{"compound": "Mn2NiAl2B2", "space_group": "Cmmm", "method": "PBEsol", "E_f [eV atom⁻¹]": -0.58}
{"compound": "SSe7Zn8", "space_group": "No. 156", "method": "PBEsol", "volume [Å^3/atom]": 21.9}
{"compound": "Ag2O4U", "space_group": "No. 65", "method": "LDA+U", "remark": "doubtful", "m_h* (harmonic average over directions) [m_e]": 1.225}
{"compound": "Pb2SSe3Sn2", "space_group": "No. 156", "system": "under an applied pressure of 3 GPa", "method": "r2SCAN", "volume change [%]": -7.779}